First-principles data

r²SCAN with HSE06 band edges gives K2ZrGe2O7 (C2/c) an n-type doping limit below the CBM of 0.99 eV.

r²SCAN+rVV10 with HSE06 band edges predicts that SrPTe$_3$ (P2$_1$/c, monoclinic) has an n-type doping limit below the CBM of 0.30 eV.

r²SCAN with HSE06 band edges predicts that SrSn(PO$_4$)$_2$ (C2/c, monoclinic) (remark: only lower bounds) has an n-type doping limit below the CBM of 0.96 eV.

r²SCAN with HSE06 band edges predicts that Ag$_6$W$_3$O$_8$(TeO$_3$)$_4$ (C2/c, monoclinic) has an n-type doping limit below the CBM of 2.21 eV.

r²SCAN with HSE06 band edges gives silver thiophosphate (Pmn2$_1$, orthorhombic) an n-type doping limit below the CBM of 0.97 eV.